Q: What does DFT-LDA give for CuMgBa (P4/nmm) (-1% biaxial strain in the (001) plane)?
A: The computed bandgap energy is 0.00 eV.